{"compound": "In3Ga3Se2STe3", "system": "isolated sheet", "method": "PW91", "remark": "doubtful", "ionization energy [eV]": 4.80}
{"compound": "SnPtSe4", "system": "isolated sheet", "method": "HSE06@PBE", "ionization energy [eV]": 5.94}